We ran PBEsol on the Al adatom on Al/Cu-terminated D513 Cu2Al3(11-20) (ideal cut) (remark: not checked against measurements; this ideal face wouldn't be stable in equilibrium) and found that its effective formation energy (against the bulk, stoichiometric crystal at 300 °C) is -0.07 eV.

We ran rev-vdW-DF2 on the reaction Al(CH3CH(CH2)CH3)I* → Al(CH3CH(CH2)CH3)* + I* on Al-terminated Al3Ti(110) (remark: this method missed its lab check; the top lies below the separated reactants or products) and found that its activation barrier from the adsorbed reactant is 0.10 eV.

We ran ωB97X-D3(BJ) on gaseous SiH(NHtBu)2 (name: bis(tert-butylamido)hydridosilicon) and found that its Si-H distance (center to ligand) is 1.501 Å, its Si-N distance (center to ligand) is 1.727 Å, its smallest H-Si-N angle is 108 degrees, its largest H-Si-N angle is 113 degrees and its N-Si-N angle is 107 degrees.

We ran scalar-relativistic LDA on a pair of neutral Sb and Ta atoms in vacuum (spin-polarized (unrestricted), lowest state found) (remark: unlike r2SCAN's) and found that its net number of unpaired spins (1.1 Å apart) is 0.00, its net number of unpaired spins (2 Å apart) is 0.00, its net number of unpaired spins (2.2 Å apart) is 0.00 and its net number of unpaired spins (2.4 Å apart) is 0.00.

When the reaction Si(NCO)4 → Si(NCO)3* + NCO* on Mo(110) (clean surface) (1.12 nm² surface unit cell) is calculated with r2SCAN+rVV10, the Bader charge of the reacting Mo atom at the transition state is 0.22 e, the Bader charge of the reacting Si atom at the transition state is 2.37 e and the Bader charge of the reacting N atom at the transition state is -1.20 e.

When an In atom (bonded to 5 O; 3.34 Å from the defect) at interstitial H (charge -1; as H on metal; nearest metals Ga at 1.6 Å, Zn at 1.7 Å, In at 3.3 Å, Ga at 3.4 Å and In at 3.4 Å) in amorphous InGaZnO4 of low density (5.24 g/cm³) is calculated with LAK on r2SCAN geometries (remark: such values missed their lab check, which had only other elements; a learned potential made the glass; usually not the lowest form at this charge), the quadrupole coupling C_Q of ¹¹⁵In is -50 MHz.

When the P_Si–N_O complex in α-quartz silica (charge -1, spin 1/2, about C1 symmetry, nucleus: O with 1 Si at 1.60 Å and 1 P at 1.71 Å, 1.71 Å from the atom with the most spin) is calculated with PBEsol on HSE06 geometries (remark: this charge is never the stable one), the isotropic ¹⁷O hyperfine coupling a is -106 MHz, the axial ¹⁷O hyperfine coupling b (A∥ = a + 2b) is -27.0 MHz, the quadrupole coupling eQVzz/h of ¹⁷O is -5.34 MHz and the net spin on the atom (in its Voronoi cell) is 0.173 electrons.

When halite-structured AlN with a cation-site Hf occupancy of 8.33% and an anion-site C occupancy of 8.33% (zero external stress, random alloy modelled by one Al₄₄Hf₄C₄N₄₄ SQS) is calculated with r2SCAN (remark: the same calculation in r2SCAN+rVV10 missed its lab check), the energy relative to the wurtzite phase is 339.6 meV per formula unit.

When layered hexagonal ZnO (layers constrained to be planar) with 25% of the cations replaced by Mg atoms that fill adjacent basal planes one after another (Zn₃₆Mg₁₂O₄₈ supercell, zero stress) is calculated with r2SCAN+rVV10, the mean Bader charge of Mg is 1.74 e, the mean Bader charge of Zn is 1.31 e and the mean Bader charge of O is -1.42 e.

We ran r2SCAN+rVV10//rev-vdW-DF2 on CH₂NH₂* dissociation into CH₂* and NH₂* on Rh(111) (remark: the same calculation in rev-vdW-DF2 missed its lab check; the slab's lower magnetic state isn't used) and found that its activation barrier from the adsorbed reactant is 1.53 eV.

When one CH4 molecule in OSG network (SiCOH) of composition Si₂₂C₂₂O₃₃H₆₆ with as many CH3 groups as silicon atoms (most favorable site in one cell, center to nearest glass atom 2.64 Å before insertion, shortest contact after insertion 2.31 Å for H–H) is calculated with rev-vdW-DF2 on r2SCAN+rVV10 geometries (remark: not checked against measurements; the glass is a bond-switching model), the solution energy (from the free gas, negative if bound) is -0.25 eV.

When filled beta-Mn-type Mo₃Re₂C (at the r2SCAN equilibrium geometry) is calculated with r2SCAN with spin–orbit coupling + Boltzmann transport with a constant mean free path (remark: the same calculation in r2SCAN missed its lab check), the ordinary weak-field Hall coefficient at 295 K (negative if electron-like) is -1.26 ×10⁻¹⁰ m³/C.